DFT results

cubic cerium iridium boride (CeIr₃B) [Pm3̄m] | r²SCAN | magnetization M: 0.05 μB per atom